Simulation summary

1. θ-aluminium oxide [C2/m], Si at the Al position, charge 0, spin 1/2, on the Al site with 4 O at a mean 1.77 Å, about C1 symmetry, nucleus: Al with 4 O at 1.77 to 1.83 Å, 2.56 Å from the atom with the most spin: PBEsol on HSE06 geometries (remark: this charge is never the stable one; the isotropic part lacks core polarization) isotropic ²⁷Al hyperfine coupling a 156 MHz, axial ²⁷Al hyperfine coupling b (A∥ = a + 2b) 13.3 MHz
2. aluminium nitride (AlN), Ge at the Al position paired with C at the N position, charge -1, spin 1/2, about Cs symmetry, nucleus: Al with 4 N at 1.86 to 1.92 Å, 3.15 Å from the atom with the most spin: DD-PBE0 on HSE06 geometries (remark: this charge is never the stable one; the isotropic part lacks core polarization) isotropic ²⁷Al hyperfine coupling a 14.8 MHz, axial ²⁷Al hyperfine coupling b (A∥ = a + 2b) 1.71 MHz